Compound & Symmetry & Case & Theory & Remark & Result \\
\hline
wurtzite cadmium selenide & P63mc & H interstitial defect & DD-RSH-CAM & a charge may not be stable; a further charge may be stable; this method missed its lab check & upper limit of the stable charge-state range 1 e; minimum stable charge state -1 e \\
beta-gallium oxide & C2/m & Cu interstitial defect & DD-RSH-CAM & a lower state may be missing; the carriers may be the host's own; a charge may not be stable; a further charge may be stable; this method missed its lab check & upper limit of the stable charge-state range 3 e \\
hexagonal lanthanum oxide & P-3m1 & O-site Cl, at the 1a Wyckoff position with 6 La + 6 O neighbours, average distance 2.94 Å & DD-RSH-CAM & a lower state may be missing; a further charge may be stable; this method missed its lab check & upper limit of the stable charge-state range 1 e \\
cubic diamond (carbon) & - & substitutional Se impurity & r2SCAN with HSE06 band edges & - & upper limit of the stable charge-state range 2 e; minimum stable charge state -1 e \\
wurtzite AlN & P63mc & Sc on Al's site & r2SCAN with HSE06 band edges & - & upper limit of the stable charge-state range 1 e; minimum stable charge state 0.00 e \\
ferroelectric lithium tantalate & - & Ta-site Sb & DD-RSH-CAM & the carriers may be the host's own; a charge may not be stable & upper limit of the stable charge-state range 2 e \\
cubic scandium oxide & Ia-3 & O-site As & DD-RSH-CAM & a further charge may be stable; this method missed its lab check & upper limit of the stable charge-state range 5 e; minimum stable charge state -1 e \\
ZnInGaO4 (indium gallium zinc oxide) & R3m & In-site Ta & DD-RSH-CAM & a further charge may be stable & upper limit of the stable charge-state range 2 e; minimum stable charge state 0.00 e \\
HfZrO4 (HZO) & P-1 & Zr-site Au, atomically ordered alloy & DD-RSH-CAM & - & upper limit of the stable charge-state range 1 e; minimum stable charge state -3 e \\
ferroelectric orthorhombic hafnium oxide & - & Hf-site In & r2SCAN with HSE06 band edges & a further charge may be stable; this method missed its lab check & upper limit of the stable charge-state range 1 e; minimum stable charge state -1 e \\
diamond cubic silicon & - & Mo interstitial defect & DD-RSH-CAM & a lower state may be missing; this method missed its lab check & upper limit of the stable charge-state range 1 e; minimum stable charge state 0.00 e \\
zinc-blende gallium phosphide & - & Na interstitial defect & DD-RSH-CAM & a lower state may be missing; this method missed its lab check & upper limit of the stable charge-state range 1 e; minimum stable charge state 0.00 e \\
wurtzite zinc oxide & - & Mn interstitial defect & r2SCAN with HSE06 band edges & a lower state may be missing; a charge may not be stable; a further charge may be stable & upper limit of the stable charge-state range 4 e \\
tetragonal barium titanate & - & Ba-site Cu & r2SCAN with HSE06 band edges & the perfect host is probably unstable at 0 K; this method missed its lab check & upper limit of the stable charge-state range 1 e; minimum stable charge state -1 e \\
Ge4Se3S & P-1 & B interstitial defect, atomically ordered alloy & r2SCAN+rVV10 with HSE06 band edges & a lower state may be missing; a charge may not be stable & upper limit of the stable charge-state range 3 e \\
corundum (alumina) & - & Al-site Pt & HSE06 hybrid DFT & a charge may not be stable; the carriers may be the host's own & upper limit of the stable charge-state range 2 e \\